Compound	Case	Method	Remark	Result
gaseous Co(SiCl3)(CO)	name: carbonyl(trichlorosilyl)cobalt	PBE0-D3(BJ)//ωB97X-D3(BJ)	not checked against measurements	vertical ionization potential 9.03 eV; adiabatic ionization energy (rearranged cation) 7.57 eV; vertical electron affinity EA_v 1.61 eV; AEA 2.07 eV; vertical detachment energy (VDE) of the anion 2.37 eV
gaseous BCl2(OSiH3)	name: dichloro(siloxy)borane	PBE0-D3(BJ)//ωB97X-D3(BJ)	not checked against measurements	vertical ionization potential 11.16 eV; adiabatic ionization energy 10.41 eV
gaseous FeBr2(CO)	name: dibromo(carbonyl)iron	CCSD(T)//ωB97X-D3(BJ)	not checked against measurements	vertical ionization potential 9.30 eV; adiabatic ionization energy 9.12 eV
gaseous n-C4F9	name: nonafluorobutyl radical	B2GP-PLYP-D3(BJ)//ωB97X-D3(BJ)	not checked against measurements	vertical ionization potential 10.31 eV; vertical electron affinity EA_v 1.01 eV; vertical detachment energy (VDE) of the anion 3.04 eV
gaseous Ta(OMe)	name: methoxotantalum	r2SCAN-D4//ωB97X-D3(BJ)	not checked against measurements	vertical ionization potential 6.29 eV; vertical electron affinity EA_v 0.42 eV; AEA 0.54 eV; vertical detachment energy (VDE) of the anion 0.58 eV
gaseous MoBr2(CO)	name: dibromo(carbonyl)molybdenum	B2GP-PLYP-D3(BJ)//ωB97X-D3(BJ)	not checked against measurements	vertical ionization potential 8.32 eV; adiabatic ionization energy 7.94 eV; AEA 2.54 eV; vertical detachment energy (VDE) of the anion 2.79 eV
gaseous AlMe3	name: trimethylaluminium (TMA)	ωB97M-V//ωB97X-D3(BJ)	-	vertical ionization potential 9.79 eV; adiabatic ionization energy 8.90 eV
gaseous PH2(NEtMe)	name: (ethylmethylamino)phosphine	B2GP-PLYP-D3(BJ)//ωB97X-D3(BJ)	not checked against measurements	vertical ionization potential 8.53 eV; adiabatic ionization energy 7.66 eV
gaseous Ir(PF3)	name: (trifluorophosphine)iridium	B2GP-PLYP-D3(BJ)//ωB97X-D3(BJ)	not checked against measurements	vertical ionization potential 8.71 eV; adiabatic ionization energy 8.44 eV
gaseous Ru(NH2)	name: amidoruthenium	PBE0-D3(BJ)//ωB97X-D3(BJ)	not checked against measurements	vertical ionization potential 7.24 eV; adiabatic ionization energy 7.25 eV; vertical electron affinity EA_v 0.66 eV
gaseous MoO2I	name: iododioxomolybdenum	PBE0-D3(BJ)//ωB97X-D3(BJ)	not checked against measurements	vertical ionization potential 9.24 eV; adiabatic ionization energy 8.98 eV; AEA 2.68 eV
gaseous GeEt3	name: triethylgermanium	CCSD(T)//ωB97X-D3(BJ)	not checked against measurements	vertical ionization potential 7.06 eV; adiabatic ionization energy 6.11 eV; vertical electron affinity EA_v 0.66 eV; AEA 1.35 eV; vertical detachment energy (VDE) of the anion 1.85 eV